With r2SCAN meta-GGA, we obtain for Pd$_{3}$Cu$_{3}$B (space group Fd$\bar{3}$m, no. 227) a B$_{0}$ of 185 GPa.

Calculations on Hf$_{3}$Nb$_{2}$Ge$_{3}$ (space group P6$_{3}$/mcm, no. 193) with r2SCAN meta-GGA yield a B$_{0}$ of 157 GPa.